DFT results

Zr2TaN3 (space group I4/mmm)
functional: DFT-r2SCAN
density: 9.699 g cm⁻³
avg. NN distance rNN: 2.232 Å
lattice parameter along the a axis: 3.200 Å
c-axis length: 13.56 Å
average nearest-neighbor distance at the 6-coordinate Zr site: 2.265 Å

AlWHfC (space group P-6m2)
functional: PET-OMat-S (machine-learned potential)
atomic volume: 14.8 Å3/atom

Pd2Pt2GeSi3 (space group Pm)
functional: DFT-PBE
formation energy from the elements: -0.56 eV/atom

cubic TiSrO3 (space group Pm-3m), uniaxially strained by -0.8% along [111]
functional: DFT-PBEsol
remark: doubtful
lowest ω_opt(Γ) (< 0 if imaginary): -64.08 cm-1